DFT results

r2SCAN+rVV10//rev-vdW-DF2 run on CF2C(O)CC(CF3)O on the (101) face of Al/Cu-terminated θ-CuAl2 (remark: the same calculation in rev-vdW-DF2 missed its lab check) finished: E_form using H2O, CH4, HF and H2 gases as references = 9.07 eV
HISS run on Si_Hf defect near the interface between amorphous HfO2 and the amorphous InGa3Zn2O8 beneath it, 0.8 Å into the amorphous HfO2 from interface 2, at a site bonded to 6 O, Fermi level at the VBM of amorphous InGa3Zn2O8, against Si and hcp Hf (remark: one site in one model; a hybrid's energy for a metal is a doubtful reference; not checked against measurements) finished: formation energy of the 0 charge state = 3.30 eV
hybrid DFT (HSE06) run on C interstitial near the amorphous Al2O3/amorphous InGaZn4O7 interface, 5.5 Å into the amorphous Al2O3 from interface 2, bonded to 1 Al + 2 O at charge +2, Fermi level at the VBM of amorphous InGaZn4O7, against graphite (remark: one site in one model; not converged with the cell's size; not checked against measurements) finished: formation energy of the +2 charge state = -2.71 eV
HSE06 (relaxed in HSE06) run on an interstitial O2 molecule in amorphous In-Ga-Zn oxide (In:Ga:Zn = 2:1:3), at a site beside a void where it rests at charge 0 as a triplet O2 molecule, with O bonded to Zn at 2.28 Å, and O bonded to Zn at 2.19 Å, Fermi level at the conduction band minimum, against O2 gas (remark: a learned potential made the glass; not checked against measurements, and a related check on crystals missed; without dispersion; one site in one model) finished: energy required to form the defect in charge state -1 = 0.38 eV, energy required to form the defect in charge state -2 = -0.14 eV
RPBE//rev-vdW-DF2 run on SiH2Cl adsorbed on Si-terminated MnP-type RhSi(011) (axes b < a < c) precovered with 12.6 Si per nm², 1.58 nm² cell (remark: the same calculation in rev-vdW-DF2 missed its lab check on clean surfaces; the search may have missed a lower arrangement of the layer) finished: E_f [SiH4(g)/HCl(g)/H2(g) reference] = -0.95 eV
r2SCAN+rVV10//rev-vdW-DF2 run on AlH(EtCp) adsorbed on Al-terminated Ni2Al3(10-11) (remark: the same calculation in rev-vdW-DF2 missed its lab check) finished: formation energy referenced to solid Al and gas-phase CH4 and H2 = 6.66 eV
HISS run on interstitial O near the interface of Si2N2O on Si(001), 0.6 Å into the Si from interface 2, bonded to 2 Si at charge 0, bonded to 2 Si at charge -2, Fermi level at the VBM of Si, against O2 molecules (remark: one site in one model; its rebonding leaves an atom further out short of a bond; the defect moves or rebonds away from this site; not checked against measurements) finished: formation energy of the -2 charge state = 0.59 eV
RPBE//rev-vdW-DF2 run on atomic H adsorbed on Al/Sc-terminated Al3Sc(111) precovered with 2.5 (MeCp) per nm², 2.03 nm² cell (remark: the same calculation in rev-vdW-DF2 missed its lab check on clean surfaces; the surface itself rearranges; may include a further rebuilding of the surface) finished: formation energy relative to H2(g) = -0.23 eV
RPBE//rev-vdW-DF2 run on C2H5 adsorbate on Ru(0001) predosed with 1.3 hfac per square nanometre, 1.59 nm² cell, hfac: hexafluoroacetylacetonate (remark: the same calculation in rev-vdW-DF2 missed its lab check on clean surfaces) finished: formation energy ΔE_f with respect to gaseous CH4 and H2 = 1.72 eV
RPBE//rev-vdW-DF2 run on atomic H adsorbed on Ni/Si-terminated NiSi(111) precovered with 1.3 iPr-amd per nm², 1.54 nm² cell, iPr-amd: N,N'-diisopropylacetamidinate (remark: the same calculation in rev-vdW-DF2 missed its lab check on clean surfaces) finished: formation energy relative to H2(g) = -0.48 eV
DD-PBE0 run on O2 interstitial in amorphous In-Ga oxide with a cation ratio of In:Ga = 1:5, adjacent to a void, where the charge 0 state is a triplet O2 molecule with no metal bound to either O, Fermi energy at the conduction band edge, relative to gaseous O2 (remark: a learned potential made the glass; not checked against measurements, and a related check on crystals missed; without dispersion; one site in one model) finished: energy required to form the defect in charge state 0 = 0.67 eV, energy required to form the defect in charge state -1 = -0.31 eV, energy required to form the defect in charge state -2 = -1.70 eV
rev-vdW-DF2 run on CoCl adsorbed on Al/Co-terminated CoAl(110) precovered with 6.6 Cl per nm², 0.91 nm² cell (remark: this method missed its lab check on clean surfaces) finished: formation energy referenced to solid Co and gas-phase HCl and H2 = 0.34 eV
rev-vdW-DF2 run on Ti(HCl)(NH2)CpCl2 adsorbed on N/Ti-terminated TiN(100) (remark: this method missed its lab check; some starts fell apart, so it may be short-lived) finished: formation energy w.r.t. Ti(s) + CH4(g) + HCl(g) + NH3(g) + H2(g) = -0.60 eV
HISS run on interstitial C near the interface between nitrided SiO2 and the polar faces of 4H-SiC, 2.2 Å into the amorphous SiO2 from interface 2, the C face, (000-1), of 4H-SiC against nitrided SiO2, bonded to 1 O + 1 Si at charge +2, bonded to 1 O + 2 Si at charge -2, Fermi level at the VBM of 4H-SiC, against graphite (remark: one site in one model; includes a wider rearrangement of the stack; its rebonding leaves an atom further out short of a bond; the defect moves or rebonds away from this site; not converged with the cell's size; not checked against measurements) finished: formation energy of the -1 charge state = 8.01 eV, formation energy of the -2 charge state = 11.63 eV
RPBE//rev-vdW-DF2 run on N(CH3)2 on Si-terminated Mo3Si(110) with 8.9 C atoms per nm² preadsorbed, periodic surface cell of 1.35 square nanometres (remark: the same calculation in rev-vdW-DF2 missed its lab check on clean surfaces; the surface itself rearranges; may include a further rebuilding of the surface) finished: E_f [CH4(g)/NH3(g)/H2(g) reference] = 1.53 eV, ΔE_ads relative to the clean surface (positive = weaker adsorption) = -0.62 eV
DFT (r2SCAN) run on Ga vacancy near the interface between Al2O3 and Ga-terminated GaAs(001), 0.8 Å into the GaAs from interface 1, the upper cation-terminated (001) face of GaAs against Al2O3, at a site bonded to 2 As + 2 O, Fermi level at the VBM of GaAs, against α-Ga (remark: one site in one model; not checked against measurements) finished: formation energy of the 0 charge state = 3.68 eV, formation energy of the -1 charge state = 3.33 eV, formation energy of the -2 charge state = 4.26 eV, formation energy of the -3 charge state = 5.32 eV
RPBE//rev-vdW-DF2 run on adsorbed COOH on Mo(110) with preadsorbed I at 5.3 atoms/nm², periodic surface cell of 1.12 square nanometres (remark: the same calculation in rev-vdW-DF2 missed its lab check on clean surfaces) finished: E_f [H2O(g)/CH4(g)/H2(g) reference] = 2.38 eV, ΔE_ads relative to the clean surface (positive = weaker adsorption) = 0.84 eV
HISS run on H_i in a-In-Ga-Sn-O (In:Ga:Sn = 1:1:1), site-averaged, E_F at the CBM, relative to ½H2 (remark: a learned potential made the glass; not checked against measurements) finished: energy required to form the defect in charge state +1 = -0.72 eV, formation energy in charge state -1 (hydride configurations only for charge -1) = 0.98 eV
DFT (r2SCAN) run on Si vacancy near the interface of an Al2O3 layer on 4H-SiC(0001), 1.4 Å into the 4H-SiC from interface 2, the C face, (000-1), of 4H-SiC against Al2O3, at a site bonded to 4 C, Fermi level at the VBM of 4H-SiC, against Si (remark: one site in one model; the defect moves or rebonds away from this site; includes a wider rearrangement of the stack; not converged with the cell's size; not checked against measurements) finished: formation energy of the +2 charge state = -0.96 eV
hybrid DFT (HSE06) run on Si vacancy near the interface of HfO2/SiO2 on (001)-oriented Si, depth 3.0 Å into Si measured from interface 1, the upper Si(001) face facing SiO2, site bonded to 4 Si, Fermi energy at the Si VBM, μ_Si referenced to Si (remark: one site in one model; a nearby site is lower; a lower state of another sort isn't counted; not converged with the cell's size; not checked against measurements) finished: formation energy of the +1 charge state = 4.11 eV
r2SCAN+rVV10//rev-vdW-DF2 run on Mo(CO) on a tetragonal MoSi2(110) surface terminated by both Mo and Si atoms (remark: the same calculation in rev-vdW-DF2 missed its lab check; some starts fell apart, so it may be short-lived) finished: formation energy ΔE_f with respect to solid molybdenum and gaseous CH4, H2O and H2 = 3.01 eV
hybrid DFT (HSE06) run on In vacancy near the interface of Al2O3 on cation-terminated In0.5Ga0.5As(001), 3.3 Å into the In0.5Ga0.5As from interface 2, the lower cation-terminated (001) face of In0.5Ga0.5As against Al2O3, at a site bonded to 4 As, Fermi level at the VBM of In0.5Ga0.5As, against tetragonal In (remark: one site in one model; includes a wider rearrangement of the stack; the defect moves or rebonds away from this site; a hybrid's energy for a metal is a doubtful reference; not checked against measurements) finished: formation energy of the 0 charge state = 2.58 eV, formation energy of the -1 charge state = 2.38 eV
hybrid DFT (HSE06) run on single silicon vacancy near the boundary between SiO2 and (110) Si0.75Ge0.25 epitaxially strained to Si, 2.9 Å inside Si0.75Ge0.25 measured from interface 1, 2 Ge + 2 Si first neighbours, Fermi energy at the top of the Si0.75Ge0.25 valence band, μ_Si referenced to Si (remark: one site in one model; includes a wider rearrangement of the stack; its rebonding leaves an atom further out short of a bond; not converged with the cell's size; not checked against measurements) finished: formation energy of the +1 charge state = 3.06 eV, formation energy of the 0 charge state = 2.86 eV
DFT (r2SCAN) run on vacant N site near the boundary between Si3N4 and GaN(1-100), 2.5 Å inside amorphous Si3N4 from interface 2, site coordinated by 3 Si, Fermi level at the valence band maximum of GaN, relative to N2 molecules (remark: one site in one model; not converged with the cell's size; not checked against measurements) finished: formation energy of the +3 charge state = -1.16 eV
rev-vdW-DF2 run on cyclo[CH2CH2CH2CH2CH] adsorbed on Ir(100) (remark: this method missed its lab check) finished: formation energy ΔE_f with respect to gaseous CH4 and H2 = 3.00 eV
rev-vdW-DF2 run on SiHI2 adsorbed on Si-terminated C54-TiSi2(111) precovered with 3.9 (Cp) per nm², periodic surface cell of 1.82 square nanometres (remark: this method missed its lab check on clean surfaces; the layer rearranges into a higher form than its reference, and a lower one may exist; an adsorbed state may be short-lived; the layer has a lower arrangement that the search missed) finished: E_f [HI(g)/SiH4(g)/H2(g) reference] = -1.16 eV
r2SCAN+rVV10//rev-vdW-DF2 run on atomic H adsorbed on Al/Ni-terminated NiAl(110) precovered with 3.2 PF3 per nm², 0.94 nm² cell (remark: the same calculation in rev-vdW-DF2 missed its lab check on clean surfaces) finished: formation energy relative to H2(g) = -0.45 eV, ΔE_ads relative to the clean surface (positive = weaker adsorption) = 0.00 eV
hybrid DFT (HSE06) run on an Al vacancy near the interface of SiO2 on the polar faces of Al0.25Ga0.75N, 3.9 Å into the Al0.25Ga0.75N from interface 2, the N face, (000-1), of Al0.25Ga0.75N against SiO2, at a site bonded to 4 N, Fermi level at the VBM of Al0.25Ga0.75N, against fcc Al (remark: one site in one model; not converged with the cell's size; an unsure charge correction; a hybrid's energy for a metal is a doubtful reference; not checked against measurements) finished: formation energy of the -3 charge state = 15.03 eV
optB88-vdW//rev-vdW-DF2 run on atomic H adsorbed on Si-terminated IrSi(011) (axes b < a < c) precovered with 2.5 CH2CHCH2 per nm², periodic surface cell of 1.57 square nanometres (remark: the same calculation in rev-vdW-DF2 missed its lab check on clean surfaces) finished: formation energy relative to H2(g) = -0.55 eV, ΔE_ads relative to the clean surface (positive = weaker adsorption) = -0.26 eV
rev-vdW-DF2 run on SiHI2 adsorbate on delta-Ni2Si(100) indexed with b < a < c, Ni termination, precovered with Si at 13.4 nm⁻², periodic surface cell of 1.05 square nanometres (remark: this method missed its lab check on clean surfaces; the surface itself rearranges) finished: E_f [HI(g)/SiH4(g)/H2(g) reference] = -2.73 eV
r2SCAN+rVV10//rev-vdW-DF2 run on Rh(100) with adsorbed CC(O)O (remark: the same calculation in rev-vdW-DF2 missed its lab check) finished: E_f [CH4(g)/H2O(g)/H2(g) reference] = 3.39 eV
HISS run on As vacancy near the pseudomorphic In0.5Ga0.5As/InP(001) interface, 9.6 Å into the In0.5Ga0.5As from interface 2, at a site bonded to 2 Ga + 2 In, Fermi level at the VBM of In0.5Ga0.5As, against grey As (remark: one site in one model; not checked against measurements) finished: formation energy of the +3 charge state = 2.51 eV, formation energy of the +2 charge state = 2.70 eV, formation energy of the +1 charge state = 2.33 eV, formation energy of the 0 charge state = 3.33 eV, formation energy of the -2 charge state = 5.69 eV